First-principles data

crystal & space group & theory & result \\
\hline
O21 S6 Sb2 & P$\bar{1}$, #2 & a symmetry test for polarity (on r²SCAN+rVV10's structure) & intrinsic ferroelectric switching field E$_{sw}$ 0.0 MV/cm; ratio of the ideal switching field to the depolarizing field P/ε0 0.0 %; polar well depth as a percentage of the barrier height 0.0 % \\
Cd1 F6 Ga1 Li1 & P$\bar{3}$1c, #163 & a symmetry test for polarity (on r²SCAN's structure) & intrinsic ferroelectric switching field E$_{sw}$ 0.0 MV/cm \\